Calculated properties

We ran HISS on Cd2Hg2STe3 (Cm) and found that its calculated minimum direct band gap is 0.592 eV. When the (010) surface of ScAgF4 (P21/c) (12.9 Å film) is calculated with HISS, the calculated minimum direct band gap is 5.316 eV. When a (11$\bar{2}$0) slab of trigonal SrCu$_2$Se$_2$ (P$\bar{3}$m1, trigonal) (10.3 Å thin film) is calculated with HSE06, the calculated minimum direct band gap is 1.797 eV. When a (110) slab of orthorhombic In$_2$AlP$_3$ (Cmc2$_1$, orthorhombic) (8.0 Å thin film) is calculated with HSE12, the calculated minimum direct band gap is 2.837 eV.